Simulation summary

According to r2SCAN (VASP), Sc on Si's site at the intrinsic stacking fault on (111) in cubic silicon carbide in F-43m (net charge -1 e) has a Q_Bader(Sc), site nearest the fault plane of 1.7 e, a minimum Sc–C separation for the site nearest the fault plane of 2.111 Å, a Sc off-site displacement (site nearest the fault plane) of 0.08 Å, a Bader charge on Sc in the bulk-like region far from the fault of 1.7 e, a distance from Sc to its nearest C neighbor in the bulk-like region far from the fault of 2.103 Å and a Sc off-site displacement (far from the fault plane) of 0.01 Å. According to r2SCAN+rVV10, one Sc atom on freestanding graphene containing a 55-77 Stone-Wales defect (relaxed adsorption geometry) has an electrons lost by Sc according to Bader charge analysis of 1.44 e, a m_Hirshfeld(Sc) of 0.50 Bohr magnetons, a net spin magnetization of 1 Bohr magnetons and a minimum Sc–C distance of 2.15 Å. At the r2SCAN+rVV10 level, one Sc atom on free-standing monolayer 1H-WSe2 with two Se vacancies, one in each face and as close as they can be (where it lands) shows an electrons lost by Sc according to Bader charge analysis of 1.36 e, a m_Hirshfeld(Sc) of 0.44 Bohr magnetons, a net spin magnetization of 1 Bohr magnetons, a minimum Sc–W distance of 2.72 Å and a minimum Sc–Se distance of 2.96 Å.